First-principles data

| Formula | Space group | Case | Method | Result |
|---|---|---|---|---|
| NaScIn2Cl6 | R3 | - | HSE06 | calculated E_gap 4.3 eV |
| In4BP2Sb3 | R3m | - | HSE06 | V/N 28 Å^3/atom |
| NiAlGe | F-43m | +2.4% uniaxial strain along [110] | r²SCAN | electronic DOS in a window of about ±0.2 eV centered on the Fermi energy 0.330 states/eV per atom; ⟨v_F⟩ 9.014 10⁵ m/s; strain energy 4.715 meV atom⁻¹; uniaxial stress (tension positive) 4.111 GPa |
| ZrTeSeCl2 | Cm | - | vdW-DF3-opt1 | formation enthalpy -1.4 eV per atom |